Calculated properties

r2SCAN-D4//ωB97X-D3(BJ) predicts that the gas-phase dissociation TaCl4(NMe2) → TaCl4 + NMe2 (remark: not checked against measurements) has a ΔE_diss(0 K) of 3.14 eV. ωB97M-V//ωB97X-D3(BJ) gives the gas-phase dissociation C6F14 → n-C4F9 + C2F5 (parent molecule: perfluorohexane) (remark: not checked against measurements) a ΔE_diss(0 K) of 3.72 eV. B2GP-PLYP-D3(BJ)//ωB97X-D3(BJ) gives the gas-phase dissociation Cu(hfac) → Cu + hfac (hfac: hexafluoroacetylacetonato) (remark: not checked against measurements) a ΔE_diss(0 K) of 3.94 eV. r2SCAN-D4//ωB97X-D3(BJ) predicts that the gas-phase dissociation HfF3 → HfF2 + F (remark: not checked against measurements; the spin-orbit correction may lower a closed shell slightly too much) has a ΔE_diss(0 K) of 6.95 eV. B2GP-PLYP-D3(BJ)//ωB97X-D3(BJ) predicts that the dissociation of gaseous SeO(OH)2 into SeO(OH) and OH (remark: not checked against measurements) has a ΔE_diss(0 K) of 2.80 eV. r2SCAN-D4//ωB97X-D3(BJ) predicts that the gas-phase dissociation Zn(CH2Ph)Cl → Zn(CH2Ph) + Cl (remark: not checked against measurements) has a ΔE_diss(0 K) of 4.49 eV. CCSD(T)//ωB97X-D3(BJ) predicts that the gas-phase dissociation CoCl2(OH2) → CoCl(OH2) + Cl (remark: not checked against measurements) has a ΔE_diss(0 K) of 3.80 eV. ωB97M-V//ωB97X-D3(BJ) predicts that the gas-phase dissociation Nb(NMe2)2 → Nb(NMe2) + NMe2 (remark: not checked against measurements) has a ΔE_diss(0 K) of 3.53 eV. B2GP-PLYP-D3(BJ)//ωB97X-D3(BJ) gives the vapor-phase elimination of atomic H from TiH3 to give TiH2 (remark: not checked against measurements) a ΔE_diss(0 K) of 2.46 eV. r2SCAN-D4//ωB97X-D3(BJ) gives the gas-phase dissociation CoCl2(C2H4) → CoCl(C2H4) + Cl (remark: not checked against measurements) a ΔE_diss(0 K) of 2.84 eV. ωB97M-V//ωB97X-D3(BJ) predicts that the gas-phase dissociation AlH(OSiMe3) → Al(OSiMe3) + H (remark: not checked against measurements) has a ΔE_diss(0 K) of 1.28 eV. B2GP-PLYP-D3(BJ)//ωB97X-D3(BJ) gives the gas-phase dissociation VCl3(SMe) → VCl3 + SMe (remark: not checked against measurements) a ΔE_diss(0 K) of 2.71 eV.